DFT results

- SiH3SiH2SiH2 adsorbed on Si-terminated TaSi2(10-12) precovered with 9.2 Cl per nm², 1.53 nm² cell: rev-vdW-DF2 (remark: this method missed its lab check on clean surfaces; the surface itself rearranges; the layer rearranges into a higher form than its reference, and a lower one may exist; an adsorbed state may be short-lived; the layer has a lower arrangement that the search missed; may include a further rebuilding of the surface; the layer is metastable) change in adsorption energy from the clean surface (positive if weaker) 2.22 eV
- clean Ga-adatom GaN(000-1)-(2×2) surface, reaction B(C2H5)3(g) → B(C2H5)2* + C2H5* (dissociative adsorption; B(C2H5)2 goes to the N rest atom and C2H5 to the Ga adatom) at an adatom and the nearest rest atom (bare Ga and bare N), 1.05 nm² simulation cell: transition-state theory on r2SCAN+rVV10 (remark: this method missed its lab check on barriers) log10 of the rate constant of crossing the barrier in s⁻¹ (from the adsorbed state, 700 °C) 11.2, log10 of the rate constant of crossing the barrier in s⁻¹ (from the adsorbed state, 900 °C) 11.6, log10 of the rate constant of crossing the barrier in s⁻¹ (from the adsorbed state, 1100 °C) 11.8
- Ni(CH2CHCH)Cp adsorbed on Al-terminated Ni2Al3(10-11): rev-vdW-DF2 (remark: this method missed its lab check; some starts fell apart, so it may be short-lived) formation energy (against Ni(s), CH4(g) and H2(g)) 6.76 eV
- N-on-O substitutional defect near the amorphous Al2O3/amorphous InGaZnO4 heterointerface, 0.6 Å into the amorphous InGaZnO4 from interface 2, at a site bonded to 1 Al + 1 Ga + 1 In, Fermi level at the VBM of amorphous InGaZnO4, against N2 molecules and O2 molecules: r2SCAN (remark: one site in one model; includes a wider rearrangement of the stack; not converged with the cell's size; an unsure charge correction; not checked against measurements) formation energy (charge +3) 3.12 eV, formation energy (charge +2) 3.95 eV
- As dangling bond backed by one each of As, Ga and In, with an Br atom added, near the interface of Al2O3 on As-terminated In0.5Ga0.5As(001), 0.9 Å beneath the top (001) surface of In0.5Ga0.5As, As-terminated, in contact with Al2O3, interface 1: HSE06 (remark: one site in one model; the site was built around H, so may be tight; a lower structure may be missing; the passivant also bonds to other atoms; not checked against measurements) binding energy (positive if bound) relative to a free Br atom (Fermi level at mid-gap of In0.5Ga0.5As) 1.91 eV, binding energy (positive if bound) relative to a free Br atom (Fermi level at the CBM of In0.5Ga0.5As) 1.65 eV
- hydroxylated α-cristobalite SiO2(101) (single silanols, 4.9 OH/nm²), reaction O-Sn(NMe2)3* + H2S → O-Sn(NMe2)2(SH)* + HNMe2 (co-reactant's ligand exchange; following O-H* + Sn(NMe2)4 → O-Sn(NMe2)3* + HNMe2; the grafted Sn is bonded to one O of the surface), computational cell spanning 1.63 nm^2: transition-state theory on RPBE//r2SCAN+rVV10 (remark: r2SCAN+rVV10 missed its lab check on barriers; this method's largest rise lies between other states) log10 of the rate of crossing the barrier in s⁻¹ (from the gas at 1 Torr, per free site, 100 °C) -2.6, log10 of the rate of crossing the barrier in s⁻¹ (from the gas at 1 Torr, per free site, 200 °C) -1.8, log10 of the rate of crossing the barrier in s⁻¹ (from the gas at 1 Torr, per free site, 300 °C) -1.2, log10 of the rate of crossing the barrier in s⁻¹ (from the gas at 1 Torr, per free site, 400 °C) -0.8
- cluster of 6 antimony atoms on hydroxylated monoclinic HfO2(-111) with 2.3 terminal OH per nm² and 2.3 bridging OH per nm², most stable flat-lying geometry: r2SCAN+rVV10 shortest Sb-Sb distance within the cluster 2.67 Å, shortest distance to a surface O atom 2.17 Å, net Bader charge on the cluster 0.27 e, net Hirshfeld spin moment on the cluster 0.0 μB, adhesion energy against the free cluster frozen in this shape (positive if bound) 2.22 eV
- hexagonal titanium diboride (P6/mmm), AlB2-type phase, under pure shear stress on (0001) along [2-1-10]: RPBE (remark: not checked against measurements) engineering shear strain at the peak stress 28 %
- tetragonal (P42/nmc) Hf0.5Zr0.5O2 with Sc on 12.5% of the cation sites and Mo on 6.25% of the cation sites, stress-free, one quasi-random Hf13Zr13Sc4Mo2O64 cell: HSE06 (remark: not checked against measurements; the tetragonal cell is distorted, and is tetragonal only on average) theoretical band gap (counting any defect levels) 3.8 eV
- reaction Hf(CH3O)(MeCp)2(CH3)(g) + SiCl4(g) → HfSi(s) + 2 cyclo[C(CH2)CHCHCHCH](g) + CO(g) + CH4(g) + 4 HCl(g): r2SCAN+rVV10//rev-vdW-DF2 (remark: this method missed its lab check, putting depositions too far uphill) electronic reaction energy 9.33 eV, reaction free energy with each gas at 1 bar (200 °C) 4.60 eV, reaction free energy with each gas at 1 bar (300 °C) 3.74 eV, reaction free energy with each gas at 1 bar (400 °C) 2.89 eV
- H elimination from adsorbed SiHCl3 to adsorbed SiCl3 on Si-terminated RhSi(011) (MnP-type, lattice axes b < a < c) carrying 7.6 Cl/nm², periodic surface cell of 1.58 square nanometres: RPBE//rev-vdW-DF2 (remark: the layer rearranges into a higher form than its reference, and a lower one may exist; it binds differently on the clean surface) energy of the transition state less that on the clean surface, both relative to the gas 2.41 eV
- reaction MoCp(CO)2(NO)* → Mo(CO)2(NO)* + (Cp)* on Mo(110) precovered with 9.1 NH per nm², periodic surface cell of 1.75 square nanometres: rev-vdW-DF2 (remark: this method missed its lab check on clean surfaces' barriers; the layer has a lower arrangement that the search missed; the layer rearranges into a higher form than its reference, and a lower one may exist; a lower path may have been missed; DFT didn't follow the whole path) activation barrier from the adsorbed reactant 4.17 eV, energy of the transition state relative to the gas-phase reactant -1.01 eV